Calculated properties

Cu2S2Se2SnZn [Fmm2, #42] by r2SCAN → enthalpy of formation -0.52 eV per atom
Co5Ga2Mn [I4/mmm, #139], (110) biaxial strain, ε = +2% by OFR2 → total magnetic moment per atom 1.19 μB/atom
AgCo2 [I4/mmm, #139] by vdW-DF-cx → total magnetic moment per atom 1.07 μB/atom
PSc5Se4 [I4/m, #87], ε = +1.6% along [100], all other strain components zero by PBEsol → density of states N(E) averaged over approximately E_F ± 0.2 eV 0.515 states/eV per atom, ΔE vs. the undeformed cell 2.484 meV atom⁻¹, uniaxial stress (tension positive) 2.551 GPa
AgAl5Ni [R3m, #160] by PET-OMat-S (machine-learned potential) → lowest optical phonon frequency at Γ (imaginary shown as negative) 54.21 cm⁻¹
CoIr2PdSi2 [P3m1, #156], (0001) biaxial strain, ε = -1% by optB88-vdW → density of states N(E) averaged over approximately E_F ± 0.4 eV 0.658 states/eV per atom, spin polarisation in the vicinity of the Fermi level -25.21 %, max. atomic spin moment m_s 1.056 Bohr magnetons
Zr2PdNi3In2 [P-4m2] by PBEsol → C33 202.5 GPa, C44 69.44 GPa, Poisson's ratio (Voigt–Reuss–Hill average) 0.352, isotropic aggregate V_P 4.963 km/s, polycrystalline transverse sound velocity 2.371 km/s, elastic Debye temperature θ_D 316.7 K
IrO6Ru2 [P-3m1, #164] by SevenNet-l3i5 (machine-learned potential) → G_H 86.34 GPa, modulus of elasticity (Hill average) 234.3 GPa, C11 393.4 GPa, C12 216.8 GPa, C13 225.0 GPa, C33 340.3 GPa
Ge6Pd6Ti [P6/mmm, #191] by PBEsol → density of states N(E) averaged over approximately E_F ± 0.4 eV 0.557 states/eV per atom, spin polarisation in the vicinity of the Fermi level 9.31 %, max. atomic spin moment m_s 0.651 Bohr magnetons
As3Ga6P2Sb [Cm, #8], ε = +3% along [001], all other strain components zero by HSE06 → calculated band gap 0.62 eV
S3Se3Sn2Ti [R3, #146], ε = +2% along [11-20], all other strain components zero by r²SCAN+D3(BJ) → ΔE vs. the undeformed cell 3.048 meV atom⁻¹, uniaxial stress (tension positive) 2.159 GPa
Ge3V5 [P6_3/mcm, #193], (0001) biaxial strain, ε = +3% by r2SCAN (remark: doubtful) → total magnetic moment per atom 0.35 μB/atom
2H-AgAlO2, applied [11-20]–[1-100] shear of +2.4% by PBEsol (remark: doubtful: two programs disagree under PBEsol) → hole conductivity effective mass (directional harmonic mean) 2.324 m₀
CaP6Pt [C2/m, #12], using the SrPtP6 cell parameters by PET-OMat-S (machine-learned potential) → G_H 20.99 GPa, modulus of elasticity (Hill average) 52.64 GPa, Poisson's ratio (Voigt–Reuss–Hill average) 0.254, isotropic aggregate V_P 4.037 km/s, polycrystalline transverse sound velocity 2.319 km/s, elastic Debye temperature θ_D 272.1 K
TaNbIr [Fmmm] by LDA (remark: doubtful: it includes the strain energy of another functional's geometry) → enthalpy of formation -0.36 eV per atom
F5GeK2NaO [I4mm, #107], (110) biaxial strain, ε = +0.75% by PBEsol → V/N 14.2 Å^3/atom